{"compound": "hexagonal PuSi2", "space_group": "#191", "method": "PBEsol+SOC", "remark": "not the ground state", "density of states within about 0.4 eV of the Fermi level [states/eV per atom]": 1.650, "largest spin moment on one atom [μB]": 4.271, "largest orbital moment on one atom, in size [μB]": 2.301}